DFT results

formula, space group, system, functional, remark, result, measured
C2 Si1 Sn1, "P3m1, no. 156", -, PBEsol, -, hole effective mass (harmonic mean over directions) 0.456 m0, -
Mg1 O10 P2 Ti2, "P2₁/c, no. 14", "+1.5% shear, axes [010] and [100]", PBEsol, -, hole effective mass (harmonic mean over directions) 2.721 m0; strain energy Es 0.591 meV per atom; shear stress τ 1.088 GPa, -
Al3 Ga1 Mg2 O8, "C2/m, no. 12", ε_biax = -0.8% in the (100) plane, PBE, doubtful, hole effective mass (harmonic mean over directions) 1.116 m0, -
Al1 In1 Sb2, "R3m, no. 160", "(0001) in-plane biaxial strain of +1.5%, no out-of-plane cell relaxation", PBEsol, doubtful: the gap is so narrow that the bands may be inverted, hole effective mass (harmonic mean over directions) 0.049 m0, -
GaP (gallium(III) phosphide), "R3̄m, no. 166", -, PBE+D4, -, hole effective mass (harmonic mean over directions) 0.218 m0, "GaP (sphalerite, F-43m): hole mass 0.67 m_e"
Ba₂AlTaO₆ (barium aluminum tantalate), "P4/mmm, no. 123", "(001) in-plane biaxial strain of +2%, no out-of-plane cell relaxation", PBEsol, doubtful, hole effective mass (harmonic mean over directions) 1.341 m0, -
Ge1 O6 Si2, "C2, no. 5", ε_biax = -3% in the (001) plane, PBEsol, doubtful, hole effective mass (harmonic mean over directions) 2.489 m0, -
O8 Si3 Sn1, "C2, no. 5", -, RPBE, doubtful, hole effective mass (harmonic mean over directions) 4.122 m0, -
cubic gallium(III) arsenide, -, ε_biax = -1% in the (110) plane, PBE, doubtful: the gap is so narrow that the bands may be inverted, hole effective mass (harmonic mean over directions) 0.041 m0, unstrained GaAs (F-43m): hole mass 0.5 m_e (averaged)
LaLuO₃ (lanthanum lutetium oxide), "C2/m, no. 12", -1.5% uniaxial strain parallel to [010], PBE, doubtful, hole effective mass (harmonic mean over directions) 2.071 m0, -
Al1 Cu2 O4 Sc1, "P6̄m2, no. 187", ε_biax = -1.5% in the (112̄0) plane, PBEsol, doubtful, hole effective mass (harmonic mean over directions) 1.396 m0, -
In1 N7 Sc4 Y2, "R3m, no. 160", "(112̄0) in-plane biaxial strain of +3%, no out-of-plane cell relaxation", PBE, -, "hole effective mass (harmonic mean over directions) 0.429 m0; strain energy Es 28.76 meV per atom; average in-plane normal stress (+ tensile, − compressive) 11.52 GPa", -